DFT results

According to ensemble Monte Carlo (on r2SCAN's valleys corrected by HSE06), trigonal GaSiTe$_3$ (P-31m, No. 162) (remark: with couplings borrowed from higher states) has a drift velocity of electrons in an electric field of 100 kV/cm of 0.51 10⁷ cm/s.

According to ensemble Monte Carlo (on r2SCAN's valleys corrected by HSE06), defect chalcopyrite zinc aluminum telluride has a drift velocity of electrons in an electric field of 100 kV/cm of 0.68 10⁷ cm/s.